According to DFT-PBEsol, Mg2AgCd [Fm-3m] (at 2 GPa) has a min. optical phonon freq. at Γ (imag. as negative) of 86.37 cm-1.

At the DFT-PBEsol level, 4H-germanium (biaxial ε$_∥$ = -1.5%, (10-10) plane) (remark: doubtful: the k-mesh, or the interpolation on it, may be too coarse) shows a min. optical phonon freq. at Γ (imag. as negative) of 44.82 cm-1.